First-principles data

Pb3In4O9 in R32 / PBEsol / formation energy from the elements -1.3 eV per atom
SnVF5 in Immm, spins ferromagnetic / r2SCAN / formation energy from the elements -2.8 eV per atom
Al4 La1 Y1 in No. 216 / SevenNet-0 (machine-learned potential) / formation energy from the elements -0.5 eV per atom
Mg3Cd2ZnTe6 in P-4m2 / PET-OMAD-S (machine-learned potential) / formation energy from the elements -0.6 eV per atom